Q: What does DFT (r2SCAN) give for a (0001) thin film of IrMn₃ (approximately 8 Å thick, with Al on the outermost Mn sites)?
A: The work function is 4.67 eV.

Task: estimate the DFT-PBEsol result for RbKTl4Bi2 in R-3m (remark: doubtful).
Answer: elastic constant C11 38.26 GPa, elastic constant C12 25.79 GPa, elastic constant C13 20.86 GPa, elastic constant C33 43.44 GPa and elastic constant C44 2.16 GPa

Task: estimate the PET-OMat-S (machine-learned potential) result for a neutral Fe vacancy in FeTaS4 in P-6m2 (24-atom cell, from the pure elements) (remark: doubtful: it includes the strain energy of another functional's geometry).
Answer: formation energy 0.95 eV

Task: estimate the DFT-PBEsol result for Al₃Sc₂YN₆ in P2/m.
Answer: volume 10.8 Å³ per atom

Task: estimate the DFT-PBEsol result for the (101̄0) facet of Al₃InSc₂N₆ in P31m (9.8 Å thick layer).
Answer: electron affinity 2.27 eV

Q: What does DFT-PBEsol give for the neutral point defect Vac(Mg) in MgKH₃ in Pm3̄m (supercell of 40 atoms) (remark: doubtful: the moment doesn't fit the electron count, so bands are partly filled on this k-mesh)?
A: The net spin moment of the cell is 0.889 μB and the largest spin moment on one atom is 0.064 μB.

Q: What does DFT-PBE give for the (112̄0) facet of InBP₂ in R3m (7.3 Å thick layer)?
A: The computed band gap is 0.58 eV.

Q: What does r2SCAN+rVV10 give for the (0001) surface of SnO2 in P3221 (12.5 Å film)?
A: The computed smallest direct gap is 2.101 eV.
Experimentally, bulk SnO2 (rutile, P42/mnm) has a band gap of 3.7 eV.

Q: What does LAK give for the point defect P(C) (site 1 of 3) in Nb₂CN in Pm (1 out of 6)?
A: The density of states within about 0.4 eV of the Fermi level is 0.377 states/eV per atom.

Q: What does DFT-PBE give for the neutral point defect Gaᵢ in GaN (36-atom simulation cell, N-rich chemical potentials)?
A: The formation energy is 9.16 eV.

Task: estimate the HSEsol result for a 2D form of MoWS₃Se in Pm (number of layers: 3).
Answer: computed band gap 1.11 eV

Task: estimate the PET-OMat-S (machine-learned potential) result for ordered Si₀.₈₇₅Ge₀.₁₂₅ in P4̄3m.
Answer: shear modulus (Hill average) 58.85 GPa, Young's modulus (Hill average) 143.1 GPa, energy of mixing from Ge and Si in the Fd-3m structure 7.974 meV/atom, Poisson's ratio (Hill average) 0.215, Vickers hardness (empirical estimate) 8.886 GPa and longitudinal speed of sound in a polycrystal 7.765 km/s

Q: What does DFT (r2SCAN) give for the (001) facet of CrB-type NbB (6.3 Å thick layer)?
A: The work function is 3.52 eV.
Measurements on NbB (Cmcm) find a work function of 3.58 eV (extrapolated to 0 K from linear high-temperature dependence).

Q: What does DFT-PBE give for the (110) facet of rutile ZnF₂ in P4₂/mnm (6.8 Å thick layer)?
A: The surface energy is 0.33 J/m².

Task: estimate the WC result for ordered Si₀.₅Ge₂.₅N₄ in I4̄ (remark: doubtful: it includes the strain energy of another functional's geometry).
Answer: energy of mixing from Si3N4 and Ge3N4 in the I-43d structure 3.453 meV/atom

Task: estimate the DFT-PBEsol result for ErCsSe₃S in Aem2 (remark: not the ground state).
Answer: volume 27.2 Å³ per atom

Q: What does DFT-PBE give for the (010) facet of CoFeB₂ in P2₁/m (9.0 Å thick layer)?
A: The surface energy is 3.03 J/m².

Task: estimate the hybrid DFT (HSE06) result for anhydrite (CaSO₄).
Answer: computed smallest direct gap 8.616 eV

Q: What does PET-OMat-S (machine-learned potential) give for N substituting for C in rock-salt TaC in Fm-3m (1 in 16)?
A: The substitution energy is -0.81 eV.

Task: estimate the DFT-PBE result for ordered Sn₀.₅Ge₀.₅O₂ in P2.
Answer: volume 16.3 Å³ per atom

Task: estimate the PET-MAD-S 1.6 (machine-learned potential) result for GaInS₃ in C2/m.
Answer: volume 21.9 Å³ per atom

Task: estimate the DFT-PBEsol result for the (101) facet of Co₂B in I4/mcm (7.9 Å thick layer).
Answer: net magnetic moment 0.69 μB per atom

Q: What does DFT-PBE give for Cs2CdCl2F2 in I4/mmm?
A: The hole mass (harmonic mean over directions) is 0.868 m_e.

Q: What does DFT-PBE give for the (010) facet of Ti₂Hf₂CN in Cmmm (15.3 Å thick layer)?
A: The work function is 3.49 eV.